Calculated properties

Calculations on an O atom (bonded to 1 In and 2 Zn; 2.67 Å from the defect) at interstitial H (charge -1; as H on metal; nearest metals Zn at 1.6 Å, In at 2.0 Å, In at 2.7 Å, Zn at 2.7 Å and Zn at 2.8 Å) in non-crystalline In-Zn oxide of metal composition In:Zn = 1:1 with HSE06 on r2SCAN geometries (remark: such values missed their lab check; a learned potential made the glass; usually not the lowest form at this charge; includes a lasting rearrangement of the glass) yield an electric quadrupole coupling constant C_Q of the O-17 nucleus of 5.61 MHz. With DFT (r2SCAN), we obtain for an O atom (bonded to 2 In and 2 Ga; to 2 In and 1 Ga without the defect; 3.34 Å from the defect) at interstitial H (charge +1; as a hydroxyl; nearest metals Ga at 2.4 Å, Ga at 2.6 Å, In at 2.8 Å, In at 3.1 Å and Zn at 3.3 Å) in InGaZnO₄ (amorphous, low density, 5.24 g/cm³) (remark: such values missed their lab check; a learned potential made the glass; includes a lasting rearrangement of the glass) an electric quadrupole coupling constant C_Q of the O-17 nucleus of 3.07 MHz and a η (EFG) of 0.56. With HSE06 on r2SCAN geometries, we obtain for an O atom (bonded to 1 In and 2 Ga; 2.68 Å from the defect) at interstitial H (charge -1; as H on metal; nearest metals Ga at 1.5 Å, In at 2.3 Å, Ga at 2.3 Å, Ga at 3.5 Å and Ga at 3.5 Å) in non-crystalline In-Ga oxide of metal composition In:Ga = 1:5 (remark: such values missed their lab check; a learned potential made the glass; usually not the lowest form at this charge; includes a lasting rearrangement of the glass) an electric quadrupole coupling constant C_Q of the O-17 nucleus of 4.75 MHz. Calculations on an O atom (bonded to 2 In and 2 Ga; 3.59 Å from the defect) at interstitial H (charge -1; as a hydroxyl; nearest metals Ga at 2.4 Å, Zn at 2.6 Å, In at 2.8 Å, Ga at 3.0 Å and Ga at 3.1 Å) in amorphous In-Ga-Zn oxide (In:Ga:Zn = 2:3:1) with HSE06 on r2SCAN geometries (remark: such values missed their lab check; a learned potential made the glass; metals trap two of the electrons, and in HSE06 such forms are almost never as stable as charge +1; includes a lasting rearrangement of the glass) yield an electric quadrupole coupling constant C_Q of the O-17 nucleus of 3.76 MHz. With HSE06 on r2SCAN geometries, we obtain for an O atom (bonded to 1 Ga and 3 Zn; 3.31 Å from the defect) at an O vacancy (charge +2; the missing O was bonded to 1 Ga and 3 Zn; nearest metals Zn at 2.2 Å, Zn at 2.4 Å, Zn at 2.8 Å, Ga at 2.9 Å and Ga at 3.1 Å) in non-crystalline Ga-Zn oxide of metal composition Ga:Zn = 1:5 (remark: such values missed their lab check; a learned potential made the glass; includes a lasting rearrangement of the glass) an electric quadrupole coupling constant C_Q of the O-17 nucleus of 4.13 MHz. Calculations on an O atom (bonded to 3 In and 1 Zn; 3.97 Å from the defect) at an O vacancy holding one H (charge +1; as H on metal; the missing O was bonded to 4 In; nearest metals In at 2.1 Å, In at 2.2 Å, In at 2.2 Å, In at 2.4 Å and In at 3.8 Å) in amorphous In-Zn oxide (In:Zn = 5:1) with DFT (r2SCAN) (remark: such values missed their lab check; a learned potential made the glass; includes a lasting rearrangement of the glass) yield an electric quadrupole coupling constant C_Q of the O-17 nucleus of 3.01 MHz and a η (EFG) of 0.11. With HSE06 on r2SCAN geometries, we obtain for an O atom (neighbours In at 2.03 Å (which has 4 O), Zn at 2.05 Å (5 O), In at 2.09 Å (4 O); 2.8 Å from the defect) at an O vacancy holding one H (charge +1; as H on metal; the missing O was bonded to 4 In; nearest metals In at 2.1 Å, In at 2.3 Å, In at 2.5 Å, In at 2.6 Å and Ga at 3.3 Å) in amorphous 4:1:1 indium-gallium-zinc oxide (remark: such values missed their lab check; a learned potential made the glass) an electric quadrupole coupling constant C_Q of the O-17 nucleus of 6.23 MHz and a η (EFG) of 0.47. With HSE06 on r2SCAN geometries, we obtain for an O atom (bonded to 2 Ga and 1 Zn at 1.83 to 1.97 Å) in non-crystalline Ga-Zn oxide of metal composition Ga:Zn = 1:1 (pristine structure from quench run 5) (remark: such values missed their lab check; a learned potential made the glass) an electric quadrupole coupling constant C_Q of the O-17 nucleus of 5.52 MHz. With DFT (r2SCAN), we obtain for an O atom (bonded to 1 In and 2 Ga; 2.90 Å from the defect) at an O vacancy holding one H (charge -1; as H on metal; the missing O was bonded to 1 In and 2 Ga; nearest metals Ga at 1.8 Å, Ga at 2.0 Å, In at 2.4 Å, Ga at 2.8 Å and In at 3.1 Å) in non-crystalline In-Ga oxide of metal composition In:Ga = 2:1 (remark: such values missed their lab check; a learned potential made the glass; it may ionize in a larger cell; metals trap two of the electrons, and in HSE06 such forms are almost never as stable as charge +1) an electric quadrupole coupling constant C_Q of the O-17 nucleus of 5.05 MHz and a η (EFG) of 0.55. Calculations on an O atom (bonded to 3 In and 1 Zn at 2.11 to 2.39 Å) in non-crystalline In-Zn oxide of metal composition In:Zn = 2:1 (pristine structure from quench run 7) with HSE06 on r2SCAN geometries (remark: such values missed their lab check; a learned potential made the glass) yield an electric quadrupole coupling constant C_Q of the O-17 nucleus of 3.17 MHz. Calculations on an O atom (bonded to 4 Zn; 3.81 Å from the defect) at interstitial H (charge +1; as a hydroxyl; nearest metals Zn at 2.3 Å, Zn at 2.5 Å, Ga at 2.6 Å, Zn at 2.8 Å and Zn at 2.9 Å) in non-crystalline Ga-Zn oxide of metal composition Ga:Zn = 1:2 with LAK on r2SCAN geometries (remark: such values missed their lab check; a learned potential made the glass) yield an electric quadrupole coupling constant C_Q of the O-17 nucleus of 3.60 MHz. With HSE06 on r2SCAN geometries, we obtain for an O atom (of a hydroxyl; neighbours In at 2.09 Å (which has 6 O), Zn at 2.12 Å (4 O), In at 2.34 Å (5 O); H at 0.975 Å; 0.98 Å from the defect) at interstitial H (charge -1; as a hydroxyl; nearest metals Zn at 2.4 Å, In at 2.4 Å, Zn at 2.4 Å, In at 2.5 Å and Zn at 2.9 Å) in amorphous 5:1:6 indium-gallium-zinc oxide (remark: such values missed their lab check; a learned potential made the glass; the structure isn't a minimum in HSE06; it may ionize in a larger cell; metals trap two of the electrons, and in HSE06 such forms are almost never as stable as charge +1) an electric quadrupole coupling constant C_Q of the O-17 nucleus of -5.42 MHz and a η (EFG) of 0.55. Calculations on an O atom (bonded to 1 In and 2 Ga; 3.91 Å from the defect) at interstitial H (charge -1; as a hydroxyl; nearest metals Ga at 2.5 Å, Ga at 2.6 Å, In at 2.6 Å, Ga at 2.8 Å and In at 2.8 Å) in non-crystalline In-Ga oxide of metal composition In:Ga = 1:2 with HSE06 on r2SCAN geometries (remark: such values missed their lab check; a learned potential made the glass; metals trap two of the electrons, and in HSE06 such forms are almost never as stable as charge +1; includes a lasting rearrangement of the glass) yield an electric quadrupole coupling constant C_Q of the O-17 nucleus of 4.85 MHz. With LAK on r2SCAN geometries, we obtain for an O atom (bonded to 4 Zn; 2.66 Å from the defect) at interstitial H (charge -1; as H on metal; nearest metals Zn at 1.7 Å, Ga at 1.7 Å, Zn at 2.5 Å, Zn at 2.9 Å and Zn at 3.1 Å) in amorphous 1:3:6 indium-gallium-zinc oxide (remark: such values missed their lab check; a learned potential made the glass; usually not the lowest form at this charge; the sign means little, as η is near 1) an electric quadrupole coupling constant C_Q of the O-17 nucleus of -2.75 MHz. Calculations on an O atom (bonded to 2 Ga and 1 Zn at 1.84 to 2.04 Å) in non-crystalline Ga-Zn oxide of metal composition Ga:Zn = 2:1 (pristine structure from quench run 5) with HSE06 on r2SCAN geometries (remark: such values missed their lab check; a learned potential made the glass) yield an electric quadrupole coupling constant C_Q of the O-17 nucleus of 5.08 MHz. Calculations on an O atom (bonded to 2 Ga and 1 Zn; 3.27 Å from the defect) at an O vacancy (charge 0; the missing O was bonded to 1 In, 2 Ga and 1 Zn; nearest metals Ga at 1.5 Å, Zn at 1.7 Å, Ga at 2.3 Å, In at 2.3 Å and Ga at 3.5 Å) in amorphous 1:4:1 indium-gallium-zinc oxide with HSE06 on r2SCAN geometries (remark: such values missed their lab check; a learned potential made the glass) yield an electric quadrupole coupling constant C_Q of the O-17 nucleus of 5.52 MHz. Calculations on an O atom (bonded to 1 In and 2 Zn at 1.92 to 2.05 Å) in non-crystalline In-Zn oxide of metal composition In:Zn = 1:3 (pristine structure from quench run 7) with HSE06 on r2SCAN geometries (remark: such values missed their lab check; a learned potential made the glass) yield an electric quadrupole coupling constant C_Q of the O-17 nucleus of 3.72 MHz. Calculations on an O atom (bonded to 3 In and 1 Zn at 2.07 to 2.29 Å) in amorphous 3:2:1 indium-gallium-zinc oxide (pristine structure from quench run 6) with HSE06 on r2SCAN geometries (remark: such values missed their lab check; a learned potential made the glass) yield an electric quadrupole coupling constant C_Q of the O-17 nucleus of 2.19 MHz. With LAK on r2SCAN geometries, we obtain for an O atom (bonded to 4 In; 3.98 Å from the defect) at an O vacancy holding one H (charge +1; as H on metal; the missing O was bonded to 4 In; nearest metals In at 2.3 Å, In at 2.4 Å, In at 2.5 Å, In at 2.5 Å and In at 3.0 Å) in am-In₂O₃ (remark: such values missed their lab check; a learned potential made the glass) an electric quadrupole coupling constant C_Q of the O-17 nucleus of 1.91 MHz. Calculations on an O atom (bonded to 1 In, 1 Ga and 1 Zn; 2.90 Å from the defect) at an O vacancy (charge 0; the missing O was bonded to 3 In and 1 Zn; nearest metals Zn at 1.9 Å, In at 1.9 Å, In at 2.1 Å, In at 2.3 Å and Ga at 3.3 Å) in amorphous In-Ga-Zn oxide (In:Ga:Zn = 2:1:3) with DFT (r2SCAN) (remark: such values missed their lab check; a learned potential made the glass) yield an electric quadrupole coupling constant C_Q of the O-17 nucleus of 4.70 MHz and a η (EFG) of 0.53. Calculations on an O atom (bonded to 2 In and 1 Ga; 3.87 Å from the defect) at an O vacancy (charge 0; the missing O was bonded to 2 In and 2 Ga; nearest metals Ga at 1.7 Å, In at 2.3 Å, Ga at 2.4 Å, In at 2.5 Å and Ga at 3.5 Å) in non-crystalline In-Ga oxide of metal composition In:Ga = 3:1 with LAK on r2SCAN geometries (remark: such values missed their lab check; a learned potential made the glass; the structure isn't a minimum in HSE06; it may ionize in a larger cell) yield an electric quadrupole coupling constant C_Q of the O-17 nucleus of 5.14 MHz. Calculations on an O atom (bonded to 2 In and 2 Zn; 2.83 Å from the defect) at an O vacancy holding one H (charge -1; as H on metal; the missing O was bonded to 1 Ga and 2 Zn; nearest metals Zn at 1.6 Å, Ga at 1.7 Å, Zn at 2.1 Å, Zn at 3.2 Å and Ga at 3.3 Å) in amorphous In-Ga-Zn oxide (In:Ga:Zn = 1:1:2) with HSE06 on r2SCAN geometries (remark: such values missed their lab check; a learned potential made the glass; it may ionize in a larger cell; metals trap two of the electrons, and in HSE06 such forms are almost never as stable as charge +1) yield an electric quadrupole coupling constant C_Q of the O-17 nucleus of -3.65 MHz. With LAK on r2SCAN geometries, we obtain for an O atom (bonded to 2 In and 1 Ga; 3.91 Å from the defect) at interstitial H (charge -1; as a hydroxyl; nearest metals In at 2.4 Å, Ga at 2.6 Å, In at 2.8 Å, Ga at 3.1 Å and Ga at 3.3 Å) in amorphous In-Ga oxide (In:Ga = 1:1) (remark: such values missed their lab check; a learned potential made the glass; metals trap two of the electrons, and in HSE06 such forms are almost never as stable as charge +1) an electric quadrupole coupling constant C_Q of the O-17 nucleus of 5.21 MHz. Calculations on an O atom (bonded to 1 In and 3 Zn; 1.74 Å from the defect) at interstitial H (charge -1; as a hydroxyl; nearest metals Zn at 2.4 Å, Zn at 2.4 Å, Zn at 2.4 Å, Zn at 2.4 Å and In at 2.5 Å) in non-crystalline In-Zn oxide of metal composition In:Zn = 1:2 with DFT (r2SCAN) (remark: such values missed their lab check; a learned potential made the glass; it may ionize in a larger cell; metals trap two of the electrons, and in HSE06 such forms are almost never as stable as charge +1) yield an electric quadrupole coupling constant C_Q of the O-17 nucleus of 2.44 MHz and a η (EFG) of 0.46.